| Crystal | Space group | Case | Theory | Computed Eg [eV] |
|---|---|---|---|---|
| Fe2BP3O12 | P63/m | on the r2SCAN+U structure | PBEsol with its own U and V | 3.71 |